DFT results

- intermetallic LaY4Au5 (P4/mmm, #123), (1 1 0) surface, 7.5 Å thick: PBEsol average DOS within approximately ±0.2 eV of the Fermi level 0.844 states/eV per atom
- AlB2-type MgB2: HSE06 average DOS within approximately ±0.2 eV of the Fermi level 0.197 states/eV per atom, avg. Fermi velocity vF 9.298 10⁵ m/s
- L12 TiPd3, (3 1 1) surface, 3.5 Å thick: r2SCAN average DOS within approximately ±0.2 eV of the Fermi level 0.759 states/eV per atom
- HfTiNbN3 (P3m1), (11-20) surface, 7.7 Å film: r2SCAN average DOS within approximately ±0.2 eV of the Fermi level 0.453 states/eV per atom
- intermetallic TiRu3Al2 (Cmmm, #65): LDA average DOS within approximately ±0.2 eV of the Fermi level 0.697 states/eV per atom
- strontium tin phosphide Sr4SnP (P4/mmm, #123), (1 0 1) surface, 13.1 Å thick: HSE06 average DOS within approximately ±0.2 eV of the Fermi level 0.503 states/eV per atom
- hafnium rhodium arsenide HfRhAs (P-62m, #189), (10-10) surface, 11.4 Å thick: r2SCAN average DOS within approximately ±0.2 eV of the Fermi level 0.630 states/eV per atom
- Sc6SiSe5 (C2/m, #12), (0 1 0) surface, 11.5 Å thick: HSE06 average DOS within approximately ±0.2 eV of the Fermi level 0.420 states/eV per atom